DFT results

Within ωB97M-V/SMD//B3LYP-D4 with no outer waters, [Hf(C6H4O2)2(OH)(H2O)2]- in aqueous media (pentagonal bipyramidal, singlet, ligand bound by 4 phenolic O; ligand, in any protonation state: catecholate) is found to have a lowest Wiberg bond order from Hf to the ligand's phenolic O of 0.54, a highest Wiberg bond order from Hf to the ligand's phenolic O of 0.57, a WBO(Hf–OH) of 0.81, a smallest WBI between Hf and a coordinated water molecule of 0.29 and a maximum hafnium–water bond order (Wiberg) of 0.31.